x = 1.75 composition of a-SiOₓ modeled by Si40O70, reaction Si-Si + HF → Si-F + H-Si of one molecule with one Si-Si bond, avg. over 3 typical bond sites | rev-vdW-DF2 on r²SCAN+rVV10 geometries (remark: the same calculation in r2SCAN+rVV10 missed its lab check on reaction energies; the glass is a bond-switching model; many such bonds gave no path) | E(product) − E(empty glass) − E(free molecule): -0.68 eV
α-cristobalite SiO2(101) with 4.9 single silanols per nm², reaction O-SiH2(NHtBu)* + H → O-SiH2* + tBuNH2 (ligand's removal by a hydrogen atom; following O-H* + SiH2(NHtBu)2 → O-SiH2(NHtBu)* + tBuNH2; the grafted Si is bonded to one O of the surface), 1.63 nm² cell | HSE06-D3(BJ)//r²SCAN+rVV10 (remark: not checked against measurements) | binding energy before reaction (negative if bound): -0.03 eV | energy of the separated products relative to the separated reactants: 0.54 eV | E(separated products, best site found) − E(separated reactants): 0.48 eV
low-density non-crystalline InGaZnO4 (mass density 4.75 g/cm³), O atom (bonded to 1 In and 2 Zn; 2.95 Å from the defect) at an O vacancy (charge +2; the missing O was bonded to 1 Ga and 2 Zn; nearest metals Ga at 2.5 Å, Zn at 2.8 Å, Zn at 2.9 Å, In at 3.0 Å and Ga at 3.7 Å) | r2SCAN meta-GGA (remark: not checked against measurements; a learned potential made the glass; without the cell's charged background, about 0.2 eV higher per unit of positive charge; with the core hole its sign may differ) | O 1s binding energy shift in the initial-state approximation, relative to the O mean in the pristine film: -0.11 eV | O 1s binding energy shift without final-state effects, relative to the same atom in the absence of the defect: 0.43 eV
diamond cubic Si, Ga_Si–Zn_Si pair, charge -1, atom: Zn with 3 Si at 2.32 Å and 1 Ga at 2.88 Å, part of the defect | r²SCAN ΔSCF (remark: such values missed their lab check, which had only other elements; one k-point can split like atoms by about 0.3 eV) | Zn 2p core-level binding energy shift relative to substitutional Zn on the Si site in charge state -2: 0.94 eV | initial-state Zn 2p binding-energy shift with respect to the Zn_Si defect with charge -2: 0.69 eV | final-state screening term in ΔE_B(Zn 2p) relative to Zn_Si(q = -2): 0.25 eV